At the PBEsol level, tetragonal ordered BaHf<sub>0.5</sub>Zr<sub>0.5</sub>O<sub>3</sub> [P4/mmm, no. 123] (-1.5% uniaxial strain along [110], other dimensions held) shows a theoretical band-gap energy of 3.28 eV.